Crystal & Space group & System & Theory & Remark & Result \\
\hline
hexagonal GaInO$_{3}$ & - & neutral Ga vacancy (VGa), pure-element reservoirs, 30-atom supercell & SevenNet-l3i5 (machine-learned potential) & - & formation energy 8.88 eV \\
scheelite-type sodium perrhenate (0 0 1) surface & - & film thickness 5.8 Å & PBEsol & - & ionization potential 7.98 eV \\
NbTiSi$_{4}$ (1 1 0) surface & F222 & film thickness 8.3 Å & r2SCAN & - & electronic density of states near the Fermi level (within about 0.2 eV) 0.475 states/eV per atom \\
Cu3Au-type Pt$_{3}$Mn (1 1 1) surface & - & film thickness 11.2 Å & revPBE & doubtful: it includes the strain energy of another functional's geometry & γ$_{surf}$ 1.40 J m-2 \\